Calculated properties

[a mean-field microkinetic model on optB88-vdW//rev-vdW-DF2 (worse than guessing on published processes)] thermal ALD of CoSi2 on Si-terminated CoSi2(111) from Co(iPr-amd)2, then SiH3Cl, doses: 10 Pa for 2 s then 100 Pa for 10 s, with 5 s purges, iPr-amd: N,N'-diisopropylacetamidinate (remark: this model missed its lab check; growth from the precursor alone may be false; the precursor already loosens a ligand as it lands; the model has no sink for the precursor's carbon, so any that stays limits growth; some by-products' volatility is assumed; saturation is unsure, as dense layers rebuild the surface; unlimited, CVD-like growth from an endless supply of gas, with solid Si3N4 favoured; the cycles swing, perhaps falsely, and their mean is taken): net Co growth per cycle (300 °C) = 0.91 atoms/nm², net Si growth per cycle (300 °C) = 1.8 atoms/nm²